Computed values

formula  symmetry  system  experiment  method  remark  result
KAgTa2O6  P4/mmm, #123  (1+1) SL  -  PBE  -  enthalpy of formation -2.31 eV per atom
GaSe  -  sheet, two layers, turned 180°, Se over Se  -  HSE06  -  theoretical minimum direct energy gap 2.713 eV
ordered Sn0.125Ge0.125Si0.75  P3m1, #156  (1+1) SL  -  HSE06  doubtful: the step to a band edge, which was taken from another method's bands, may not hold here  theoretical band gap 0.41 eV
FeCo2Ni  P3m1, #156  -  -  SevenNet-0 (machine-learned potential)  -  K0 189 GPa
Ba2AsPBr2  P1  1 + 1 superlattice  -  SevenNet-l3i5 (machine-learned potential)  -  K0 31 GPa
Ga2O3  Cmc2_1, #36  -  Ga2O3 (monoclinic, C2/m): band gap 4.9 eV  GW (G₀W₀@PBE)  -  theoretical band gap 4.69 eV
SnPbSSe  P3m1, #156  (1+1) SL  -  PET-MAD-S 1.6 (machine-learned potential)  -  atomic volume 28.5 Å^3/atom
Li2Al3Ag3  Pmmm, #47  (1+1) SL  -  TPSS  -  density of states N(E) averaged over approximately EF ± 0.4 eV 0.231 states/eV per atom